Calculated properties

SnTi2 [I4/mmm, tetragonal] | r²SCAN (remark: without LO-TO splitting) | highest zone-center phonon: 268 cm⁻¹
Cu4S4TeZn [I-4, tetragonal] | r²SCAN (remark: without LO-TO splitting) | highest zone-center phonon: 327 cm⁻¹
HfS6Sn2 [R-3, rhombohedral] | r2SCAN+D3(BJ) (remark: without LO-TO splitting) | highest zone-center phonon: 331 cm⁻¹
Nb2O6Pb [C2/m, monoclinic] | MACE-MPA-0 (machine-learned potential) (remark: without LO-TO splitting) | highest zone-center phonon: 795 cm⁻¹